Computed values

orthorhombic BiCoLa4Sb (No. 63) by r2SCAN+rVV10 → formation energy -0.83 eV atom⁻¹
BaNiCuZn (R3m) by DFT (r2SCAN) → shear elastic modulus 20.9 GPa, modulus of elasticity 56.0 GPa, negative ratio of transverse to axial strain 0.34, density ρ 6.31 g/cc, bulk modulus 56.3 GPa, Ranganathan–Ostoja-Starzewski anisotropy index 2.3
monoclinic Ag2IrO6Sr2 (No. 12) by DFT (r2SCAN) → largest local spin moment inside an integration sphere 1.09 μB
monoclinic C2H4Ba2F2O6S2 (No. 14) by r2SCAN+rVV10 → O 2p PDOS per atom integrated over occupied states 4.9, mean energy of the filled oxygen 2p states measured from the valence band edge -2.43 eV, S 3p PDOS per atom integrated over occupied states 1.5, mean energy of the filled sulfur 3p states measured from the valence band edge -6.05 eV, F 2p PDOS per atom integrated over occupied states 5.8, mean energy of the filled fluorine 2p states measured from the valence band edge -1.83 eV
MgSiAsP (Cc) by r2SCAN shifted to the HSE06 gap → calculated absorption onset energy minus bandgap 0.82 eV, direct absorption onset at α = 10 μm⁻¹ 3.17 eV, direct-transition absorption coefficient α(589 nm) 0.0060 per μm, ideal solar cell efficiency η (thickness L = 0.5 μm, direct absorption) 6.3 %
V3Ga2N (P4132) by DFT (r2SCAN) → reflectivity for light of wavelength 450 nm 44 %, reflectivity for light of wavelength 550 nm 50 %, reflectivity for light of wavelength 633 nm 52 %, reflectivity for light of wavelength 650 nm 52 %
monoclinic Au5Mg2Pd5 (No. 12) by DFT (r2SCAN) → shear elastic modulus 47.8 GPa, modulus of elasticity 130 GPa, negative ratio of transverse to axial strain 0.35, density ρ 13.4 g/cc, bulk modulus 148 GPa, Ranganathan–Ostoja-Starzewski anisotropy index 0.74
hexagonal MnPo2Rb2S6 (No. 193) by r2SCAN+rVV10 → electric field gradient (EFG) V_zz at rubidium nuclei -5.81 ×10²¹ V/m², EFG asymmetry parameter η at the Rb site 0.00, absolute value of eQV_zz/h at the rubidium nucleus 18.8 MHz, maximum rubidium nuclear quadrupole resonance (NQR) frequency 9.38 MHz, electric field gradient (EFG) V_zz at manganese nuclei 0.186 ×10²¹ V/m², EFG asymmetry parameter η at the Mn site 0.00
monoclinic CuPtTe4 (No. 10) by r2SCAN+rVV10 → volume per atom 25.9 Å^3/atom
monoclinic C8H6Br2CuN2 (No. 12) by hybrid DFT (HSE06) → calculated smallest direct band-gap energy E_g,dir 2.69 eV
monoclinic HfNi2Te3 (No. 11) by r2SCAN+rVV10 → electric field gradient (EFG) V_zz at hafnium nuclei 11.0 ×10²¹ V/m², EFG asymmetry parameter η at the Hf site 0.83, absolute value of eQV_zz/h at the hafnium nucleus 898 MHz, maximum hafnium nuclear quadrupole resonance (NQR) frequency 178 MHz
monoclinic Au2Ca2Ga3In (No. 8) by DFT (r2SCAN) → electric field gradient (EFG) V_zz at indium nuclei -6.00 ×10²¹ V/m², EFG asymmetry parameter η at the In site 0.27, absolute value of eQV_zz/h at the indium nucleus 112 MHz, maximum indium nuclear quadrupole resonance (NQR) frequency 18.5 MHz
monoclinic Ge2O6Zr (No. 15) by r2SCAN shifted to the HSE06 gap → zero-frequency electronic refractive index 1.76, high-frequency dielectric constant 3.08, refractive index at 589 nm 1.78, long-wavelength refractive-index anisotropy 0.066, double refraction for 589 nm light 0.071, Abbe's number 47
rhombohedral C2CaO6V (No. 148) by r2SCAN+U → elastic constant C15 -7.7 GPa
tetragonal AgMg4Rh3 (No. 139) by DFT (r2SCAN) → interband contribution to ε_2 at 3 eV 8.7, interband contribution to ε_2 at 5 eV 4.2
tetragonal BV2 (No. 140) by DFT (r2SCAN) → real part of the dielectric function at 633 nm 3.3, imaginary part of the dielectric function at 633 nm 32
Y2Ag3Si (Fmmm) by DFT (r2SCAN) → unscreened Drude plasma frequency ħω_p 3.30 eV, lowest unscreened intraband plasma energy over electric-field directions 2.64 eV, lowest plasmon energy 12.18 eV, Q_LSP (−ε′/ε″) at 633 nm 0.61, solar absorptance α_s (opaque) 40 %, daylight transmission at 10 nm thickness 40 %
hexagonal ClEu5O12P3 (No. 176) by DFT (r2SCAN) → volume per atom 14.4 Å^3/atom
tetragonal spinel CuMn2O4 by r2SCAN+U → electric field gradient (EFG) V_zz at copper nuclei -7.32 ×10²¹ V/m², EFG asymmetry parameter η at the Cu site 0.00, absolute value of eQV_zz/h at the copper nucleus 39.0 MHz, maximum copper nuclear quadrupole resonance (NQR) frequency 19.5 MHz, electric field gradient (EFG) V_zz at manganese nuclei -1.56 ×10²¹ V/m², EFG asymmetry parameter η at the Mn site 0.96
Cu4MnCl6F (F-43m) by hybrid DFT (HSE06) → calculated band gap in one spin channel 3.69 eV
orthorhombic BeRbScTe3 (No. 63) by r2SCAN+rVV10 → formation energy -1.13 eV atom⁻¹
monoclinic F2I4Rb2Ti (No. 12) by hybrid DFT (HSE06) → calculated bandgap 1.77 eV
tetragonal Ca2CuPd3Sb4 (No. 115) by DFT (r2SCAN) → Pd 4d PDOS per atom integrated over occupied states 9.4, centroid of the occupied Pd 4d PDOS (E_F = 0) -3.44 eV, Cu 3d PDOS per atom integrated over occupied states 9.8, centroid of the occupied Cu 3d PDOS (E_F = 0) -3.03 eV, Sb 5s PDOS per atom integrated over occupied states 1.7, centroid of the occupied Sb 5s PDOS (E_F = 0) -9.67 eV
tetragonal Cu4ScVZn2 (No. 123) by DFT (r2SCAN) → magnetic moment 0.00 μB/atom